{"compound": "trigonal Fe₃Co₃Pt₄", "space_group": "P3m1, No. 156", "method": "r2SCAN", "volume [Å³/atom]": 13.3}
{"compound": "Ca2MgS3", "space_group": "P-3m1", "method": "BLYP", "volume [Å³/atom]": 22.2}
{"compound": "orthorhombic ordered CdS₀.₅Se₀.₅", "space_group": "Pmmn, No. 59", "method": "r²SCAN+D4", "theoretical band gap [eV]": 0.23}
{"compound": "Ba2SrRuO6", "space_group": "I4/m", "method": "PBEsol", "net moment [μB/atom]": 0.20}
{"compound": "monoclinic Ni₃PdPt₄Sn₄", "space_group": "Cm, No. 8", "method": "PBEsol", "volume [Å³/atom]": 16.0}
{"compound": "tetragonal Ti₂MnRu₃", "space_group": "P4/mmm, No. 123", "method": "PBEsol", "density of states within about 0.2 eV of the Fermi level [states/eV per atom]": 0.758, "spin polarisation near the Fermi level [%]": 67.14, "largest spin moment on one atom [μB]": 3.024, "magnetocrystalline anisotropy (positive for an easy axis) [meV/atom]": -0.029, "magnetocrystalline anisotropy per volume (positive for an easy axis) [MJ/m³]": -0.334, "orbital moment of the most magnetic element [μB]": 0.021}
{"compound": "orthorhombic V₂Pt₃", "space_group": "Immm, No. 71", "system": "at 3 GPa", "method": "PBEsol", "density of states within about 0.2 eV of the Fermi level [states/eV per atom]": 0.805}
{"compound": "monoclinic Mg₄CdHgS₆", "space_group": "P2/m, No. 10", "method": "PBEsol", "remark": "without LO-TO splitting", "top optical phonon [cm-1]": 356}
{"compound": "Hf2PdNi3Al2", "space_group": "P3m1", "system": "-1% uniaxial strain along [11-20]", "method": "r2SCAN", "volume [Å³/atom]": 14.8}
{"compound": "rhombohedral NbTa₂VC₃", "space_group": "R3m, No. 160", "method": "PET-OMat-S (machine-learned potential)", "bulk modulus [GPa]": 248}
{"compound": "rhombohedral GdCuAl₄Ge₂", "space_group": "R-3m, No. 166", "method": "PBEsol", "net moment [μB/atom]": 0.88}
{"compound": "tetragonal CuAgAs₂N₄", "space_group": "I-4, No. 82", "method": "MACE-MPA-0 (machine-learned potential)", "energy of formation [eV/atom]": 0.49}
{"compound": "CuPt-ordered In2AsSb", "space_group": "R3m", "system": "at 6 GPa", "method": "r²SCAN+D3(BJ)", "density of states within about 0.2 eV of the Fermi level [states/eV per atom]": 0.013}
{"compound": "In4CaBi2", "space_group": "C2/m", "system": "on the lattice of Li4CaBi2", "method": "PBEsol", "mean distance to the nearest neighbour [Å]": 2.958, "mean distance from the In site to its first shell of neighbours [Å]": 3.109}
{"compound": "rhombohedral IrPtNi₂Al₄", "space_group": "R-3m, No. 166", "method": "LDA", "volume [Å³/atom]": 12.6}
{"compound": "trigonal VPt₄SSe₉", "space_group": "P3m1, No. 156", "method": "PET-OMat-S (machine-learned potential)", "remark": "doubtful: it includes the strain energy of another functional's geometry", "energy of formation [eV/atom]": -0.43}
{"compound": "cubic DyAgCu₄", "space_group": "F-43m, No. 216", "method": "HSE06", "remark": "doubtful: the run may have ended in a false, metastable or unconverged electronic or spin state", "density of states within about 0.2 eV of the Fermi level [states/eV per atom]": 0.687, "spin polarisation near the Fermi level [%]": -25.00, "largest spin moment on one atom [μB]": 4.513}
{"compound": "CdZnS2", "space_group": "P-4m2", "system": "+1.6% biaxial strain in the (110) plane, other dimensions held", "method": "PBEsol", "lowest optical phonon at the zone centre (negative if imaginary) [cm⁻¹]": 47.47}
{"compound": "cubic Ba₂UMnO₆", "space_group": "Fm-3m, No. 225", "method": "HSE06", "net moment [μB/atom]": 0.50}
{"compound": "tetragonal Co₃Pd₅", "space_group": "P4/mmm, No. 123", "method": "PBEsol", "net moment [μB/atom]": 0.94}
{"compound": "AlGaTe2", "space_group": "Cm", "system": "-3% biaxial strain in the (001) plane", "method": "SevenNet-l3i5+D3(BJ) (machine-learned potential)", "volume [Å³/atom]": 29.7}
{"compound": "monoclinic ordered NbSSe₀.₅Te₀.₅", "space_group": "Pm, No. 6", "method": "r²SCAN+rVV10", "density [g/cm³]": 5.627, "mean distance to the nearest neighbour [Å]": 2.539, "lattice constant a [Å]": 5.997, "lattice constant b [Å]": 3.454, "lattice constant c [Å]": 6.821, "β of the conventional cell [°]": 107.5}
{"compound": "monoclinic Ni₂GaS₃", "space_group": "Cm, No. 8", "method": "PBEsol+DMFT", "largest lasting moment of a d shell in the paramagnet [μB]": 0.328, "largest instantaneous moment of a d shell [μB]": 1.073, "mass enhancement of the quasiparticles": 1.831}
{"compound": "orthorhombic V₄Pd", "space_group": "Fmmm, No. 69", "system": "at 12 GPa", "method": "PBEsol", "density of states within about 0.2 eV of the Fermi level [states/eV per atom]": 1.145}